DFT results

At the HSE06 ΔSCF on r2SCAN geometries level, F_O in monoclinic HfO2 (P2_1/c, No. 14) (charge -1, on the O site with 3 Hf at 2.04 to 2.14 Å, atom: Hf with 6 O at 2.07 to 2.28 Å and 1 F at 2.24 Å, 2.2 Å from the defect) (remark: such values missed their lab check, which had only other elements; the frozen core may make Hf's shifts 10 to 20% too large) shows a ΔBE(Hf 4f) vs. defect-free bulk of -2.15 eV.